With LAK on r²SCAN geometries, we obtain for an O atom (bonded to 2 In and 2 Zn; 2.96 Å from the defect) at an O vacancy (charge +2; the missing O was bonded to 2 In, 1 Ga and 1 Zn; nearest metals In at 2.3 Å, Zn at 2.4 Å, In at 2.4 Å, Ga at 2.7 Å and Zn at 3.2 Å) in amorphous InGaZnO4 generated with a cooling rate of 3 K/ps (remark: such values missed their lab check; a learned potential made the glass) a C_Q(¹⁷O) of -2.67 MHz.